Computed values

At the HSE06 on r2SCAN+rVV10 geometries level, the 180° domain wall on (100) in polar orthorhombic (Pca21) HfO2 (with the tetragonal pattern kept and the polar layers shifted by half a cell, at -3% biaxial strain across the polar axis) (remark: not checked against measurements; no true barrier, as the top lies below an end in this method) shows an energy barrier for collective wall migration by one step (O remains in its cation tetrahedron) of -0.1 mJ/m².
According to r2SCAN+rVV10, the 180° domain wall on (10-10) in wurtzite BN (the zigzag inversion boundary IDB*, at -2% biaxial strain across the polar axis) (remark: not checked against measurements; the path didn't fully converge) has a domain-wall motion barrier per unit wall area of 1675.4 mJ/m² and an Ec for barrierless motion of the whole domain wall (0 K) of 66 MV/cm.
At the HSE06 on r2SCAN+rVV10 geometries level, the 180° domain wall on (100) in polar orthorhombic (Pca21) ZrO2 (with the tetragonal pattern kept and the polar layers shifted by half a cell, at -2% biaxial strain across the polar axis) (remark: not checked against measurements; the cell's two walls may interact; no true barrier, as the top lies below an end in this method) shows an energy barrier for collective wall migration by one step (O remains in its cation tetrahedron) of -5.9 mJ/m².
According to PBEsol, the (110)-oriented 180° domain wall in tetragonal KNbO3 (εxx = εyy = -1%, polar axis along z) (remark: not checked against measurements; the path didn't fully converge) has a domain-wall motion barrier per unit wall area of 58.2 mJ/m².